Simulation summary

GGA-PBEsol gives the band of the symmetric C-H stretch of CH3 bonded to Si (3 modes per cell) at the reacting site after the step Si-H* + SiMe3(NMe2) → Si-SiMe3* + HNMe2 on Si(111) slab with a single H atom adsorbed on every top-layer atom (1.2 nm² supercell) (remark: not checked against measurements; the product may have lower forms; rough, from few k-points) an IR intensity per cell summed over both in-plane directions of 11 km/mol.
rev-vdW-DF2 predicts that the band of the umbrella of CH3 bonded to Si (2 modes per cell) at the reacting site after the step O-H* + SiMe3Cl → O-SiMe2Cl* + CH4 on amorphous SiO2 with a surface OH density of 4.1 nm⁻² (1.5 nm² supercell) (remark: not checked against measurements; one small patch, and a learned potential made the glass; the product may have lower forms) has an absolute IR intensity A per cell (E-field perpendicular to the surface) of 20 km/mol.